Simulation summary

According to r²SCAN, In at the Rh/β-Si₃N₄ coincidence phase boundary, (111) plane of Rh against (0001) plane of β-Si₃N₄ (area per solute 1.56 nm², supercell with 25:3 surface cells, rotation angle 30°, in-plane strains in Si₃N₄ of 2% and 2%) (remark: this method missed its lab check; an idealized interface, with no sites tried inside the Si3N4; the host has moments that may be an artifact; may not be fully relaxed; the fracture surfaces are metastable) has a ΔW_sep per solute atom (Rice-Wang), solute on the Rh fracture surface, negative for embrittlement of -0.60 eV and a Δ(2γ_int), solute on the Rh fracture surface of -0.06 J m-2.
At the GGA-PBEsol level, yttrium at the (10-12)[1-210] symmetric tilt grain boundary in hcp ruthenium (Γ = 1/0.69 atoms/nm²) (remark: only its sign in r2SCAN was checked against measurements) shows a change in ideal work of separation per segregant atom, Rice-Wang thermodynamic model, segregant at its most favourable site on either fracture surface (negative if embrittling) of -2.60 eV.
At the r²SCAN level, fcc Ir Σ5 (001) twist grain boundary containing Sn (Γ = 1/0.74 atoms/nm²) (remark: only its sign was checked against measurements) shows a solute-induced change in the work of separation per solute atom in the Rice-Wang model, solute staying where cleavage leaves it (negative = embrittling) of -1.61 eV and a ΔW_sep per unit area, no solute redistribution after cleavage of -0.35 J m-2.
According to RPBE, Zr at the fcc Cu Σ7(111) twist grain boundary (Γ = 1/1.16 atoms/nm²) (remark: only its sign in r2SCAN was checked against measurements) has a change in ideal work of separation per segregant atom, Rice-Wang thermodynamic model, segregant at its most favourable site on either fracture surface (negative if embrittling) of 0.46 eV.
According to RPBE, Cl_Si at the coincidence-site interface between C54 TiSi₂(001) and TiN(111) terminated by N (one solute atom per 1.38 nm², matched at 7:19 surface cells, rotated by 4.2°, TiN strained by -3.1% and -3.6%, with a the shortest axis and c the longest) (remark: the same calculation in r2SCAN missed its lab check; an idealized interface, with no sites tried inside the TiN; may depend strongly on the coverage; the host has moments that may be an artifact; the conductor would break within itself first; the fracture surfaces are metastable) has a Rice-Wang change in work of separation per solute atom, solute on the TiSi₂ fracture surface (negative if embrittling) of -2.45 eV.
At the RPBE+D4 level, Ag at the coincidence interface of Cu(111) with two sheets of 2H-MoS2 (area per solute 1.04 nm², supercell with 19:12 surface cells, rotation angle 6.6°, in-plane strains in MoS₂ of -0.2% and -0.2%) (remark: the same calculation in r2SCAN missed its lab check; an idealized interface, with no sites tried inside the MoS2) shows a ΔW_sep per solute atom (Rice-Wang), solute on the Cu fracture surface, negative for embrittlement of -0.34 eV.
At the RPBE level, interstitial C at the Σ5 (310)[001] symmetric tilt grain boundary in θ-CuAl2 (Γ = 1/0.91 atoms/nm²) (remark: not checked against measurements; on the faces it's nearly two separate defects; the fracture surfaces are metastable) shows a change in ideal work of separation per segregant atom, Rice-Wang thermodynamic model, segregant at its most favourable site on either fracture surface (negative if embrittling) of -0.41 eV.
At the GGA-PBEsol level, B substituting for Si at the coincidence interface of tetragonal MoSi₂(110) with N-terminated TiN(111) (area per solute 0.71 nm², supercell with 4:9 surface cells, rotation angle 0.1°, in-plane strains in TiN of 0.9% and 0.6%) (remark: the same calculation in r2SCAN missed its lab check; an idealized interface, with no sites tried inside the TiN; the fracture surfaces are metastable) shows a Rice-Wang change in work of separation per solute atom, solute on the MoSi₂ fracture surface (negative if embrittling) of -0.19 eV.
At the RPBE level, gold at the coincidence-lattice interface of ruthenium (0001) with the titanium-terminated (111) face of TiN (area per solute 1.01 nm², supercell with 16:13 surface cells, rotation angle 13.9°, in-plane strains in TiN of 0.3% and 0.3%) (remark: the same calculation in r2SCAN missed its lab check; an idealized interface, with no sites tried inside the TiN; the conductor would break within itself first) shows a Rice-Wang change in work of separation per solute atom, solute on the TiN fracture surface (negative if embrittling) of -1.57 eV.
At the RPBE level, Mn substituting for Si at the coincidence interface of tetragonal MoSi2(110) with Ta-terminated WC-type TaN(0001) (one solute atom per 0.71 nm², matched at 4:9 surface cells, rotated by 0.1°, TaN strained by 2.8% and 2.5%) (remark: the same calculation in r2SCAN missed its lab check; an idealized interface, with no sites tried inside the TaN; the conductor would break within itself first) shows a Rice-Wang change in work of separation per solute atom, solute on the TaN fracture surface (negative if embrittling) of 0.79 eV.
According to GGA-PBEsol, Mg-segregated Cu(111)/3C-SiC(-1-1-1) coincidence interface, C-terminated (area per solute 0.72 nm², supercell with 13:9 surface cells, rotation angle 13.9°, in-plane strains in SiC of -1.4% and -1.4%) (remark: the same calculation in r2SCAN missed its lab check; an idealized interface, with no sites tried inside the SiC; includes a transfer of charge that parted faces wouldn't have) has a Rice-Wang change in work of separation per solute atom, solute on the SiC fracture surface (negative if embrittling) of -1.54 eV.
At the GGA-PBEsol level, substitutional Ru (for Ni) at the NiAl(110)‖Ta(110) coincidence interface with bcc Ta (area per solute 0.70 nm², surface cell ratio 2:3, relative rotation 0°, residual Ta strain 0.1% / 0.1%) (remark: the same calculation in r2SCAN missed its lab check; an idealized interface, with no sites tried inside the Ta; the conductor would break within itself first) shows a Rice-Wang change in work of separation per solute atom, solute on the NiAl fracture surface (negative if embrittling) of 0.24 eV.
According to GGA-PBEsol, Ti substituting for Ni at the Σ5 (210)[001] symmetric tilt grain boundary in CsCl-type NiAl (one solute atom per 0.73 nm²) (remark: not checked against measurements) has a change in ideal work of separation per segregant atom, Rice-Wang thermodynamic model, segregant at its most favourable site on either fracture surface (negative if embrittling) of -0.63 eV.
At the r²SCAN level, interstitial O at the Σ3 (112)[1-10] symmetric tilt grain boundary in L12 Al3Sc (Γ = 1/1.64 atoms/nm²) (remark: not checked against measurements; the host has moments that may be an artifact; the cut leaves faces that lie above the crystal's plain ones) shows a change in ideal work of separation per segregant atom, Rice-Wang thermodynamic model, segregant at its most favourable site on either fracture surface (negative if embrittling) of -1.25 eV, a Δ(2γ_int), solute at its most stable site on either fracture surface of -0.12 J m-2 and a ΔE_seg,surf vs interstitial site in bulk Al₃Sc, most stable site on either fracture surface, negative if bound of -2.46 eV.
At the RPBE level, B at the Ir(111)/TiN(001) coincidence interface (area per solute 1.02 nm², supercell with 16:11 surface cells, rotation angle 4.3°, in-plane strains in TiN of 3.6% and 0.3%) (remark: the same calculation in r2SCAN missed its lab check; an idealized interface, with no sites tried inside the TiN) shows a Rice-Wang change in work of separation per solute atom, solute on the TiN fracture surface (negative if embrittling) of 3.10 eV.